Calculated properties

Within r²SCAN+D3(BJ), Te at the Se position (Te$_{\mathrm{Se}}$) (site 2 of 2) in SeS (space group P2$_1$2$_1$2$_1$, orthorhombic) (substitution level 1/16) is found to have a unit-cell edge length a of 6.819 Å, a b-axis lattice constant of 7.388 Å, a c lattice constant of 8.486 Å, a mean distance between the dopant and its 2 nearest neighbours of 2.420 Å and a ΔV$_{atom}$/V$_{atom}$ of 1.063 %. intermetallic HfAuAg (space group P4/nmm, tetragonal) was studied in DFT-r2SCAN, where its unit-cell edge length a equals 3.454 Å and its c lattice constant equals 9.399 Å.